DFT results

orthorhombic InAlGa2Sb4 (Pmm2) (1 + 1 superlattice) was studied in LAK, where its hole mass (harmonic mean over directions) equals 0.061 m_e.

A 2D slab of GaIn2Se4 (two layers, turned 180°, Se over In) was studied in DFT-LDA, where its calculated band gap equals 0.0 eV.